Simulation summary

HSE06+D3(BJ) gives monoclinic tantalum platinum sulfide (TaPtS4) [#10] a density of states N(E) averaged over approximately EF ± 0.2 eV of 0.429 states/eV per atom.

WC gives tetragonal Y4Ag3Zn intermetallic [#123] a density of states N(E) averaged over approximately EF ± 0.2 eV of 0.733 states/eV per atom.

DFT-PBEsol predicts that tetragonal CrPt5 intermetallic [#123] has a density of states N(E) averaged over approximately EF ± 0.2 eV of 1.270 states/eV per atom, a spin polarisation of the electronic states near the Fermi level of 5.28 % and a maximum local spin moment of 0.447 μ_B.

r2SCAN+rVV10 gives trigonal Mo2MnS2Se4 [#156] (remark: not the ground state) a density of states N(E) averaged over approximately EF ± 0.2 eV of 0.193 states/eV per atom, a spin polarisation of the electronic states near the Fermi level of 87.27 % and a maximum local spin moment of 3.331 μ_B.

r2SCAN+SOC predicts that tetragonal YSn2 intermetallic [#141] has a density of states N(E) averaged over approximately EF ± 0.2 eV of 0.459 states/eV per atom.

AM05 gives Ru4CuAl5 [P4/mmm] a density of states N(E) averaged over approximately EF ± 0.2 eV of 0.611 states/eV per atom.

AM05 predicts that GeCSi6 [Cmm2] has a density of states N(E) averaged over approximately EF ± 0.2 eV of 0.050 states/eV per atom.

DFT (LDA) gives tetragonal Ta5Pd intermetallic [#123] a density of states N(E) averaged over approximately EF ± 0.2 eV of 0.993 states/eV per atom.